Simulation summary

A neutral vacancy on the Ga sublattice (site 3 of 3) in Ga8RhSc2 (Cmmm) (pure-element reservoirs, 33-atom supercell) was studied in r²SCAN-L (remark: doubtful: it includes the strain energy of another functional's geometry), where its defect formation energy equals 0.97 eV.

Neutral antisite In on the La sublattice (site 2 of 2) in In12La3Ca (P4/mmm) (pure-element reservoirs, 32-atom supercell) was studied in SOGGA11 (remark: doubtful: it includes the strain energy of another functional's geometry), where its defect formation energy equals 2.42 eV.